Co2FeAl [Fm-3m], Li-on-Fe substitution, 1 in 8 by r²SCAN → DOS near EF (about ±0.4 eV) 0.582 states/eV per atom, spin polarisation in the vicinity of the Fermi level -30.04 %, net spin magnetic moment per cell 34.96 μ_B, maximum spin magnetic moment on a single atom 2.939 μ_B
Mo2WNi3P3 [Amm2] by LDA → DOS near EF (about ±0.4 eV) 0.642 states/eV per atom
IrGe4 [C2/c] by optB86b-vdW → DOS near EF (about ±0.4 eV) 0.317 states/eV per atom
Zr4VC2N3 [Imm2], neutral antisite C on the N sublattice (site 3 of 3), 30-atom cell by vdW-DF2 → DOS near EF (about ±0.4 eV) 0.413 states/eV per atom